When TiV3Pd4Si4 [Pm] is calculated with SevenNet-l3i5 (machine-learned potential), the heat of formation is -0.59 eV/atom.
When pyrite-type PtP2 [Pa-3] is calculated with SCAN (remark: doubtful: it includes the strain energy of another functional's geometry), the heat of formation is -0.91 eV/atom.
We ran PBE on Ti4Al2CN [P-3m1] (remark: doubtful: it includes the strain energy of another functional's geometry) and found that its heat of formation is -0.98 eV/atom.
We ran PBEsol+D3(BJ) on rock-salt RbF [Fm-3m] and found that its heat of formation is -2.96 eV/atom. When it is measured, the formation enthalpy is -549.3 kJ/mol (298 K).